HSE06-D3(BJ)//r2SCAN+rVV10 run on low-cristobalite SiO₂(101) with 4.9 single silanol groups per square nanometre, reaction O-ZrCl3* + H2O + H2O → O-ZrCl2(OH)* + HCl + H2O (co-reactant's ligand exchange; following O-H* + ZrCl4 → O-ZrCl3* + HCl; the grafted Zr is bonded to one O and one OH of the surface), 1.63 nm² cell (remark: not checked against measurements) finished: co-adsorption energy of both molecules before reaction (negative if bound) = -1.76 eV, reaction energy (from the separated reactants to the separated products) = 0.31 eV, reaction energy (from the separated reactants to the adsorbed products, before desorption) = -0.66 eV, desorption energy of both gaseous products = 0.97 eV